Computed values

Crystal, Space group, Functional, Remark, Result
Li₈MgNi (110), P4mm, DFT-r2SCAN, perhaps lowered by a distortion, surface energy σ 0.6 J/m2
LaRuPtSi₂ (103), P4/nmm, DFT-r2SCAN, -, work function 4.0 eV
ScV₂O₄, I4₁/amd, DFT-r2SCAN, -, average volume per atom 11 Å3/atom
LaPd₂Ge (211), Pnma, DFT-r2SCAN, perhaps lowered by a distortion, surface energy σ 1.0 J/m2